First-principles data

## orthorhombic PtSi (Pnma)
PBE results
electronic density of states near the Fermi level (within about 0.4 eV): 0.246 states/eV per atom